DFT results

Compound, Case, Method, Remark, Result
4H-SiC (P63mc) with S on 1.56% of the Si sites (7.6×10²⁰ cm⁻³), "periodic array of neutral dopants, site beside 4 C (hexagonal), at the undoped r2SCAN lattice, site symmetry m, no spin-orbit coupling", LAK on r2SCAN geometries, not checked against measurements, theoretical band gap of the undoped host 3.008 eV
β-Ga2O3 (C2/m) with Ce on 1.67% of the Ga sites (6.3×10²⁰ cm⁻³), "periodic array of neutral dopants, site beside 6 O, at the undoped r2SCAN lattice, no spin-orbit coupling", TASK on r2SCAN geometries, not checked against measurements, theoretical band gap of the undoped host 4.060 eV
Zn2SnO4 (P4122) doped to 3.1×10²¹ cm⁻³ with Si on the Zn sublattice (12.5% of sites), "periodically repeated neutral dopants, site with 4 O neighbors and point symmetry 1, r2SCAN lattice constants of the pristine host, no SOC", HSE06 on r2SCAN geometries, not checked against measurements, theoretical band gap of the undoped host 3.228 eV
AlN (space group P6_3mc) doped with 6.7×10²⁰ cm⁻³ of Te replacing 1.39% of the N atoms, "supercell with periodic neutral dopants, lattice constants from r2SCAN for the undoped host, m site, no spin-orbit", r2SCAN, not checked against measurements, theoretical band gap of the undoped host 4.882 eV; theoretical gap between the doped cell's filled and empty bands (at the sampled k-points) 0.929 eV
Ge (Fd-3m) with S on 1.56% of the Ge sites (6.8×10²⁰ cm⁻³), "periodic array of neutral dopants, at the undoped r2SCAN lattice, no spin-orbit coupling, conduction band edge taken at L", HSE06 on r2SCAN geometries, not checked against measurements; the band edge that is followed isn't the host's outermost in this method, theoretical band gap of the undoped host 0.734 eV
4H-SiC (space group P6₃mc) with 1.56% of the C atoms replaced by Bi (7.6×10²⁰ cm⁻³), "periodic supercell, dopant charge state q = 0, h site next to 4 Si, undoped r2SCAN cell parameters, site point group 3m, SOC not included", HSE06 on r2SCAN geometries, not checked against measurements, theoretical band gap of the undoped host 3.136 eV
"N-site-doped GaN (P63mc, [Cl]/([Cl]+[N]) = 6.25%, N_Cl = 2.7×10²¹ cm⁻³)", "neutral dopants in a periodic supercell, undoped r2SCAN lattice parameters, without SOC", TASK on r2SCAN geometries, not checked against measurements, theoretical band gap of the undoped host 2.987 eV
"cubic ZnS:I (F-43m) with I_S on 1.56% of S sites, 4.0×10²⁰ cm⁻³", "neutral dopants in a periodic supercell, undoped r2SCAN lattice parameters, without SOC", LAK on r2SCAN geometries, not checked against measurements, theoretical band gap of the undoped host 3.191 eV
InGaZnO4 (R3m) with Sb on 11.1% of the Ga sites (1.4×10²¹ cm⁻³), "crystal with Ga and Zn in separate layers, periodic array of neutral dopants, at the undoped r2SCAN lattice, site symmetry m, no spin-orbit coupling", r2SCAN, not checked against measurements, theoretical band gap of the undoped host 1.749 eV
GaAs (F-43m) with F on 6.25% of the As sites (1.4×10²¹ cm⁻³), "periodic array of neutral dopants, at the undoped r2SCAN lattice, site symmetry mm2, no spin-orbit coupling", r2SCAN, not checked against measurements, theoretical band gap of the undoped host 0.925 eV
"Al-site-doped AlN (P63mc, [Ge]/([Ge]+[Al]) = 6.25%, N_Ge = 3.0×10²¹ cm⁻³)", "neutral dopants in a periodic supercell, undoped r2SCAN lattice parameters, without SOC", HSE06 on r2SCAN geometries, not checked against measurements, theoretical band gap of the undoped host 5.584 eV
Zn2SnO4 (P4122) doped to 1.5×10²¹ cm⁻³ with Si on the Zn sublattice (6.25% of sites), "periodically repeated neutral dopants, site with 4 O neighbors and point symmetry 2, r2SCAN lattice constants of the pristine host, no SOC", HSE06 on r2SCAN geometries, not checked against measurements, theoretical band gap of the undoped host 3.226 eV